Computed values

Formula	Case	Theory	Remark	Result
Si(100)-(2×1), with one H on each dimer atom, carrying the product of Si-H* + MoO2Cl2 → Si-MoO2Cl* + HCl (with one of its O inserted into a bond of the surface)	reaction MoOCl(μ-O)* + H2 → MoHO(μ-O)* + HCl, 1.18 nm² cell, gas at 10 Pa	transition-state theory on rev-vdW-DF2//r2SCAN+rVV10	not checked against measurements; a barrierless path may exist; a lower path may exist; a spin crossing wasn't calculated; a structure isn't fully relaxed; the precursor's own reaction is doubtful	log10 of the reaction probability per impingement at T = 250 °C -15.4
O-precovered Mo(110) (θ = 0.5 ML, threefold hollows, 2×1 structure)	reaction MoCl5 → MoCl4* + Cl* at a full inhibitor layer of (dimethylamino)trimethylsilane (bound by SiMe3(NMe2) → SiC3H9* + C2H6N*; 1.1 per nm²), less one molecule per cell,, 1.82 nm² cell, gas at 10 Pa	transition-state theory on rev-vdW-DF2//r2SCAN+rVV10	not checked against measurements; an upper limit; with estimated vibrations	log10 of the reaction probability per impingement at T = 400 °C 0.0
clean Cu(110)	reaction MoO2Cl2 → MoO2Cl* + Cl*, 1.08 nm² cell, gas at 10 Pa	transition-state theory on rev-vdW-DF2//r2SCAN+rVV10	this method missed its lab check on sticking probabilities; an upper limit; no saddle was found	log10 of the reaction probability per impingement at T = 250 °C 0.0
bare c-TaN(100) (distorted)	reaction [C2H3O2]* + Ta(NMe2)5 → NMe2* + [C2H3O2]Ta(NMe2)4* (Ta(NMe2)5 = pentakis(dimethylamido)tantalum) at a full inhibitor layer of acetic acid (bound by AcOH → C2H3O2* + ½ H2; 5.2 per nm²), 1.54 nm² cell, gas at 10 Pa	transition-state theory on rev-vdW-DF2//r2SCAN+rVV10	not checked against measurements; a structure isn't fully relaxed; from a constrained structure, not a true saddle; the ideal slab's distortion is peculiar to this cell; with estimated vibrations	log10 of the reaction probability per impingement at T = 250 °C -48.1
hydroxylated monoclinic HfO2(-111), with 2.3 terminal OH and 2.3 bridging OH per nm²	reaction O-[C3H9Si]* + Ru(EtCp)2 → O-Ru(EtCp)* + [C3H9Si]EtCp (Ru(EtCp)2 = bis(ethylcyclopentadienyl)ruthenium) at a full inhibitor layer of (dimethylamino)trimethylsilane (bound by SiMe3(NMe2) + H* → SiC3H9* + C2H7N; 3.1 per nm²), 1.31 nm² cell, gas at 10 Pa	transition-state theory on ωB97M-V//r2SCAN+rVV10	not checked against measurements; from a constrained structure, not a true saddle; with estimated vibrations	log10 of the reaction probability per impingement at T = 250 °C -57.3
bare TiN(100) slab	reaction MoCl5 → MoCl4* + Cl* at a full inhibitor layer of benzoic acid (bound by PhCOOH → C7H5O2* + ½ H2; 5.6 per nm²), 1.78 nm² cell, gas at 10 Pa	transition-state theory on rev-vdW-DF2//r2SCAN+rVV10	not checked against measurements; a surface atom is drawn up, over an unknown barrier; each molecule is taken to wait as the bound ion; from a constrained structure, not a true saddle; with estimated vibrations	log10 of the reaction probability per impingement at T = 400 °C -42.2
AlN(0001), with NH2 on three in four of the top Al atoms and NH3 on the rest, carrying the product of Ru(PhEt)(Et-chd) → Ru(PhEt)* + Et-chd	reaction Ru(PhEt)* + H2 → Ru(H2)* + PhEt (with the co-reactant's H-H bond parted), 1.00 nm² cell, gas at 10 Pa	transition-state theory on r2SCAN+rVV10	not checked against measurements; a higher saddle may lie on the way; a lower path may exist; the polar slab has an unscreened field; the precursor's own reaction is doubtful	log10 of the reaction probability per impingement at T = 250 °C -10.0
amorphous Al2O3 with 7.2 OH per nm²	reaction O-H* + SiCl4 → O-SiCl3* + HCl, 1.11 nm² cell, gas at 10 Pa	transition-state theory on rev-vdW-DF2//r2SCAN+rVV10	this method missed its lab check on sticking probabilities; a lower path may exist; an adduct forms first, over the path's highest saddle; one patch of a glass that a learned potential made; other bonds change too; the slab has a lower form	log10 of the reaction probability per impingement at T = 250 °C -2.1